Simulation summary

ZrTiGe$_{2}$O$_{8}$ (#3), Al$_{\mathrm{Ge}}$ (site 1 of 2), 1 in 4; hybrid DFT (HSE06); calculated largest eigenvalue gap in the neighborhood of the Fermi level 3.930 eV; calculated E$_{gap}$ (HOMO-LUMO) 0.000 eV; net spin magnetic moment per cell 1 Bohr magnetons; highest spin moment of any atom 0.160 Bohr magnetons
Ba$_{4}$Pd$_{5}$Rh$_{3}$Cd$_{4}$ (#8); DFT (r2SCAN); average bond length from Pd to its 10 closest atoms 3.034 Å; average bond length from Rh to its 10 closest atoms 3.029 Å
Hf$_{4}$Co$_{7}$Ge$_{6}$ (#229), Cd$_{\mathrm{Ge}}$, 16.7% Cd; HSE12s; mean density of states in a window of roughly ±0.4 eV centred on E$_{F}$ 0.298 states/eV per atom
YPb$_{3}$ (#221), Ca$_{\mathrm{Y}}$, 12.5% Ca; DFT (LDA) (remark: doubtful); mean density of states in a window of roughly ±0.4 eV centred on E$_{F}$ 0.494 states/eV per atom
Pd$_{4}$Ag$_{2}$Hg (#71); DFT (LDA) (remark: doubtful: it includes the strain energy of another functional's geometry); enthalpy of mixing ΔH$_{mix}$ from the Immm end members Pd$_{4}$Ag$_{3}$ and Pd$_{4}$Hg$_{3}$ -2.101 meV per atom
FrGaP (#71), Si$_{\mathrm{P}}$, 25% Si; r²SCAN+D4+SOC; mean density of states in a window of roughly ±0.4 eV centred on E$_{F}$ 0.300 states/eV per atom
BSe, Si$_{\mathrm{B}}$ in a sheet, 1 in 32; r²SCAN+D3(BJ)-ATM; net spin magnetic moment per cell 1 Bohr magnetons; highest spin moment of any atom 0.065 Bohr magnetons
Heusler NbCo$_{2}$Al(1 1 0) (#225), 4.2 Å film; HSE12s (remark: doubtful: it includes the strain energy of another functional's geometry); surface energy per unit area 2.5 J/m²